Simulation summary

formula & symmetry & system & method & remark & isotropic hyperfine parameter a for ¹⁷O [MHz] & uniaxial hyperfine constant b of the oxygen-17 nucleus (A∥ = a + 2b) [MHz] & ¹⁷O quadrupole coupling constant [MHz] & net unpaired spin inside the atomic Voronoi polyhedron [electrons] \\
\hline
α-quartz SiO2 & P3221 & vacancy of O next to a vacancy of Si, charge +1, spin 1/2, about C1 symmetry, nucleus: O with 2 Si at 1.59 to 1.64 Å, 3.52 Å from the atom with the most spin & DD-PBE0 on HSE06 geometries & this charge is never the stable one & -5.91 & -5.23 & -5.43 & 0.025 \\